First-principles data

compound  space group  case  theory  calculated E_g (direct) [eV]
LaBrI2  Cmcm  -3% biaxial strain in the (010) plane  rVV10  2.040
antifluorite Li₂O  -  -1% uniaxial strain along [001]  hybrid DFT (HSE06)  7.102